DFT results

Crystal	Symmetry	Method	Remark	Result
TiCo15Ba16O48	P-1, #2	r2SCAN+U	-	shear modulus G 29 GPa; tensile modulus 79 GPa
Nb5Ti7Li7O30	P3, #143	r2SCAN+rVV10	-	shear modulus G 67 GPa; tensile modulus 171 GPa
Ga4Ca3O9	Cmm2, #35	a search for surface states (r2SCAN)	may differ on a face or cut of like energy; a learned potential puts a cut that couldn't be used 0.14 J/m² lower	calculated extension of empty surface states into the gap from the conduction band edge 0.04 eV; calculated in-gap extent of occupied surface states above the bulk VBM 0.87 eV; calculated total in-gap energy width of surface states 0.91 eV
ReSn7Ag16Te8S16	Fmm2, #42	r2SCAN+rVV10	-	enthalpy of formation -0.20 eV per atom
PtCeSi(112) surface	I41md, #109	r²SCAN	-	surface energy γ 1.18 J/m2
Pd4SrTe2(211) surface	P42/mnm, #136	r²SCAN	-	surface energy γ 0.70 J/m2
Hf5O2(22-1) surface	C2/c, #15	r2SCAN+rVV10	-	surface energy γ 2.21 J/m2
ZrAgCsTe3(001) surface	Cmcm, #63	r2SCAN+rVV10	-	surface energy γ 0.40 J/m2